{"formula": "I2SiTm2", "sg": "R-3m", "case": "U: 5, valence: 3", "xc": "r²SCAN+U, with Tm³⁺ and U = 5 eV", "position of the highest occupied 4f level (r2SCAN+U) [eV]": -5.6, "bottom of the unoccupied 4f states (r2SCAN+U) [eV]": 0.8}
{"formula": "SnSe, doped with 10^19.35 cm⁻³ Na, grown at 460 °C with anion share 1", "xc": "VASP (PBEsol with hybrid band edges)", "base-10 logarithm of the hole concentration per cm³": 19.37, "log₁₀ of the charge carried by compensating defects in e per cm³": 14.12, "supersaturation expressed as a chemical potential difference [eV]": -0.195}